DFT results

At the r2SCAN level, orthorhombic TaRuAs (Pnma) shows a K_0 of 251 GPa.

According to r2SCAN+U, monoclinic SrNiP2O7 (P21/c) has a K_0 of 72 GPa.

At the r2SCAN level, tetragonal Mn6Ru2C (I4/mmm) shows a K_0 of 142 GPa.

At the r2SCAN level, hexagonal ScBeCF (P63mc) shows a K_0 of 138 GPa.

At the r2SCAN level, tetragonal AgHg2GaS4 (I-4) shows a K_0 of 63 GPa.

According to r2SCAN, tetragonal W4Tc (P42/mmc) has a K_0 of 318 GPa.

According to r2SCAN, Sc3AlO (Pm-3m) has a K_0 of 109 GPa.

At the r2SCAN+U level, tetragonal Ti3Tc2O10 (I41md) shows a K_0 of 241 GPa.

According to r2SCAN, monoclinic Ca3Fe2Pd2As4 (C2/m) has a K_0 of 80 GPa.

At the r2SCAN+U level, monoclinic TiRuO4 (P21/c) shows a K_0 of 252 GPa.

According to r2SCAN, tetragonal SrLaNiCoO6 (I-4) has a K_0 of 175 GPa.

At the r2SCAN level, tetragonal Mg4VO5 (I4/mmm) shows a K_0 of 173 GPa.